{"compound": "Mg1 Ni1 Rh1", "space_group": "Imma, no. 74", "method": "r2SCAN", "mean Bader effective charge QB of Mg [e]": 1.62, "mean Bader effective charge QB of Ni [e]": -0.41, "mean Bader effective charge QB of Rh [e]": -1.21}
{"compound": "O6 Pd2 Sr3", "space_group": "C2/c, no. 15", "method": "r2SCAN", "mean Bader effective charge QB of Sr [e]": 1.60, "mean Bader effective charge QB of Pd [e]": 1.08, "mean Bader effective charge QB of O [e]": -1.16}
{"compound": "Al3 Sb3 Sc10", "space_group": "P6̄2m, no. 189", "method": "r2SCAN", "mean Bader effective charge QB of Sc [e]": 1.26, "mean Bader effective charge QB of Al [e]": -2.14, "mean Bader effective charge QB of Sb [e]": -2.06}
{"compound": "La2Mn2Ni15", "space_group": "R-3m", "method": "r2SCAN", "mean Bader effective charge QB of La [e]": 1.46, "mean Bader effective charge QB of Mn [e]": 0.62, "mean Bader effective charge QB of Ni [e]": -0.28}
{"compound": "Sr3LaMg8", "space_group": "R3m", "method": "r2SCAN", "mean Bader effective charge QB of Sr [e]": 1.17, "mean Bader effective charge QB of La [e]": 0.80, "mean Bader effective charge QB of Mg [e]": -0.54}
{"compound": "CrCo2Ni", "space_group": "R-3m", "method": "r2SCAN", "mean Bader effective charge QB of Cr [e]": 0.78, "mean Bader effective charge QB of Co [e]": -0.22, "mean Bader effective charge QB of Ni [e]": -0.35}
{"compound": "Cr3Te2S2", "space_group": "C2/m", "method": "r2SCAN", "mean Bader effective charge QB of Cr [e]": 1.17, "mean Bader effective charge QB of Te [e]": -0.73, "mean Bader effective charge QB of S [e]": -1.03}
{"compound": "LaRh2AsP", "space_group": "P4/nmm", "method": "r2SCAN", "mean Bader effective charge QB of La [e]": 1.59, "mean Bader effective charge QB of Rh [e]": -0.41, "mean Bader effective charge QB of As [e]": -0.41, "mean Bader effective charge QB of P [e]": -0.37}
{"compound": "Pr2Zn5Sn", "space_group": "Cmcm", "method": "r2SCAN", "mean Bader effective charge QB of Pr [e]": 1.45, "mean Bader effective charge QB of Zn [e]": -0.36, "mean Bader effective charge QB of Sn [e]": -1.10}
{"compound": "F8 Ni2 Pt1", "space_group": "C2/m, no. 12", "method": "r2SCAN+U", "mean Bader effective charge QB of Ni [e]": 1.53, "mean Bader effective charge QB of Pt [e]": 2.06, "mean Bader effective charge QB of F [e]": -0.64}
{"compound": "Co4 Ir3 Ni1", "space_group": "C2/m, no. 12", "method": "r2SCAN", "mean Bader effective charge QB of Co [e]": 0.43, "mean Bader effective charge QB of Ni [e]": 0.05, "mean Bader effective charge QB of Ir [e]": -0.59}
{"compound": "CeMnIrSi2", "space_group": "I-4m2", "method": "r2SCAN", "mean Bader effective charge QB of Ce [e]": 1.50, "mean Bader effective charge QB of Mn [e]": 0.55, "mean Bader effective charge QB of Ir [e]": -1.65, "mean Bader effective charge QB of Si [e]": -0.20}
{"compound": "Pt6 Rh1 W1", "space_group": "I4/mmm, no. 139", "method": "r2SCAN", "mean Bader effective charge QB of W [e]": 1.44, "mean Bader effective charge QB of Rh [e]": -0.03, "mean Bader effective charge QB of Pt [e]": -0.23}
{"compound": "Ge2 Ir1 La4", "space_group": "C2/m, no. 12", "method": "r2SCAN", "mean Bader effective charge QB of La [e]": 1.26, "mean Bader effective charge QB of Ir [e]": -2.05, "mean Bader effective charge QB of Ge [e]": -1.49}
{"compound": "B2 Cs1 H8 K1", "space_group": "R3̄m, no. 166", "method": "r2SCAN", "mean Bader effective charge QB of Cs [e]": 0.86, "mean Bader effective charge QB of K [e]": 0.87, "mean Bader effective charge QB of B [e]": 1.80, "mean Bader effective charge QB of H [e]": -0.67}
{"compound": "Tl2HgSiSe4", "space_group": "I-42m", "method": "r2SCAN+rVV10", "mean Bader effective charge QB of Tl [e]": 0.57, "mean Bader effective charge QB of Hg [e]": 0.44, "mean Bader effective charge QB of Si [e]": 2.17, "mean Bader effective charge QB of Se [e]": -0.94}
{"compound": "LiGaHfCl6", "space_group": "P-31c", "method": "r2SCAN+rVV10", "mean Bader effective charge QB of Li [e]": 0.91, "mean Bader effective charge QB of Ga [e]": 0.81, "mean Bader effective charge QB of Hf [e]": 2.50, "mean Bader effective charge QB of Cl [e]": -0.70}
{"compound": "Bi1 Rb1 S4 Si1", "space_group": "P2₁/c, no. 14", "method": "r2SCAN+rVV10", "mean Bader effective charge QB of Rb [e]": 0.84, "mean Bader effective charge QB of Bi [e]": 1.44, "mean Bader effective charge QB of Si [e]": 2.70, "mean Bader effective charge QB of S [e]": -1.25}
{"compound": "K3ReClF6", "space_group": "P4/mbm", "method": "r2SCAN", "mean Bader effective charge QB of K [e]": 0.89, "mean Bader effective charge QB of Re [e]": 2.50, "mean Bader effective charge QB of Cl [e]": -0.82, "mean Bader effective charge QB of F [e]": -0.73}
{"compound": "Sr2PdPtN", "space_group": "P4/mmm", "method": "r2SCAN", "mean Bader effective charge QB of Sr [e]": 1.40, "mean Bader effective charge QB of Pd [e]": -1.26, "mean Bader effective charge QB of Pt [e]": -0.26, "mean Bader effective charge QB of N [e]": -1.28}
{"compound": "Co1 F6 Ra2", "space_group": "I4/mmm, no. 139", "method": "r2SCAN+U", "mean Bader effective charge QB of Ra [e]": 1.76, "mean Bader effective charge QB of Co [e]": 1.52, "mean Bader effective charge QB of F [e]": -0.84}
{"compound": "As1 Pd1 Ru1", "space_group": "F4̄3m, no. 216", "method": "r2SCAN", "mean Bader effective charge QB of Ru [e]": 0.06, "mean Bader effective charge QB of Pd [e]": -0.15, "mean Bader effective charge QB of As [e]": 0.08}
{"compound": "Na3Tb2TmS6", "space_group": "C2/m", "method": "r2SCAN", "mean Bader effective charge QB of Na [e]": 0.87, "mean Bader effective charge QB of Tb [e]": 1.96, "mean Bader effective charge QB of Tm [e]": 1.98, "mean Bader effective charge QB of S [e]": -1.42}
{"compound": "Pt4 Sb1 Sr1 Zn1", "space_group": "R3̄, no. 148", "method": "r2SCAN", "mean Bader effective charge QB of Sr [e]": 1.42, "mean Bader effective charge QB of Pt [e]": -0.65, "mean Bader effective charge QB of Zn [e]": 0.47, "mean Bader effective charge QB of Sb [e]": 0.71}
{"compound": "B2 Co3 Zr1", "space_group": "R3̄m, no. 166", "method": "r2SCAN", "mean Bader effective charge QB of Zr [e]": 1.68, "mean Bader effective charge QB of Co [e]": -0.26, "mean Bader effective charge QB of B [e]": -0.45}
{"compound": "Al1 Ga1 La1 Sc1", "space_group": "F4̄3m, no. 216", "method": "r2SCAN", "mean Bader effective charge QB of La [e]": 1.04, "mean Bader effective charge QB of Sc [e]": 1.37, "mean Bader effective charge QB of Ga [e]": -1.24, "mean Bader effective charge QB of Al [e]": -1.18}
{"compound": "Cu4 Pt1 Zn5", "space_group": "P4/mmm, no. 123", "method": "r2SCAN", "mean Bader effective charge QB of Pt [e]": -0.73, "mean Bader effective charge QB of Cu [e]": -0.16, "mean Bader effective charge QB of Zn [e]": 0.28}
{"compound": "Co1 Cr1 Rb1 Te3", "space_group": "P2₁/m, no. 11", "method": "r2SCAN+rVV10", "mean Bader effective charge QB of Rb [e]": 0.78, "mean Bader effective charge QB of Co [e]": 0.37, "mean Bader effective charge QB of Cr [e]": 1.02, "mean Bader effective charge QB of Te [e]": -0.72}
{"compound": "Y6Rh2Ag", "space_group": "Immm", "method": "r2SCAN", "mean Bader effective charge QB of Y [e]": 1.15, "mean Bader effective charge QB of Rh [e]": -2.33, "mean Bader effective charge QB of Ag [e]": -2.24}
{"compound": "C₅H₆N₂OSe", "space_group": "P2₁/c, no. 14", "method": "r2SCAN+rVV10", "mean Bader effective charge QB of C [e]": 0.55, "mean Bader effective charge QB of H [e]": 0.22, "mean Bader effective charge QB of O [e]": -1.25, "mean Bader effective charge QB of N [e]": -1.34, "mean Bader effective charge QB of Se [e]": -0.13}
{"compound": "Ce1 K2 O15 Si6", "space_group": "C2/c, no. 15", "method": "r2SCAN", "mean Bader effective charge QB of K [e]": 0.89, "mean Bader effective charge QB of Ce [e]": 2.51, "mean Bader effective charge QB of Si [e]": 3.34, "mean Bader effective charge QB of O [e]": -1.62}
{"compound": "Nb3 Ni2 Ta1", "space_group": "Fmm2, no. 42", "method": "r2SCAN", "mean Bader effective charge QB of Ta [e]": 0.51, "mean Bader effective charge QB of Nb [e]": 0.63, "mean Bader effective charge QB of Ni [e]": -1.20}